{"formula": "Mg8Ag6Sn", "sg": "R-3", "case": "(11-20) surface, 8.0 Å film", "xc": "DFT (PBEsol)", "surface energy [J/m2]": 0.86}
{"formula": "Na4O5U(001) surface", "sg": "I4/m", "case": "9.2 Å film", "xc": "PBEsol+U", "remark": "doubtful: it includes the strain energy of another functional's geometry", "surface energy [J/m2]": 0.57}
{"formula": "Mo2RhCo5", "sg": "Amm2", "xc": "DFT (PBEsol)", "largest spin moment on one atom [μB]": 0.484}
{"formula": "Ca2Ta2O7", "sg": "Fd-3m", "case": "Pd substituting for Ca, 1 in 8", "xc": "HISS", "theoretical widest gap near the Fermi level [eV]": 3.268, "theoretical gap between filled and empty levels [eV]": 3.268}
{"formula": "Ge2O12SiZn6", "sg": "P1", "xc": "HSE06 hybrid DFT", "remark": "doubtful: it includes the strain energy of another functional's geometry", "energy of mixing from Zn2SiO4 and Zn2GeO4 in the R-3 structure [meV/atom]": 3.133}
{"formula": "Ag2Co2Cu3", "sg": "Cm", "case": "palladium substitutional on silver (next to 4 Ag, 5 Co and 3 Cu), 1 in 10", "xc": "PET-OMat-S (machine-learned potential)", "substitution energy [eV]": -0.70}
{"formula": "Cd3PbSSe2Te", "sg": "Fmm2", "xc": "r2SCAN meta-GGA", "remark": "doubtful: the cell and its end members may not have kept one structure", "energy of mixing from PbCd3Se2Te2 and PbCd3Se2S2 in the Pmm2 structure [meV/atom]": -2.896}
{"formula": "Hf2NZn", "sg": "R-3m", "xc": "r2SCAN meta-GGA", "volume [Å³/atom]": 15.4}